Simulation summary

r2SCAN on r2SCAN+rVV10 geometries predicts that a surface O atom (bonded to 2 Hf, and to Cl of the adsorbate; level with the adsorbate-free surface's top heavy atom) beside reacted ClF3 (split into ClF2 (on Hf and O) and F (on Hf)) on hydroxylated monoclinic HfO$_{2}$(001) surface (7.6 bridging OH/nm²) (adsorbed at an areal density of 0.95/nm²) (remark: other products may be lower) has a net Bader charge of the oxygen atom in the ground state of -0.89 e.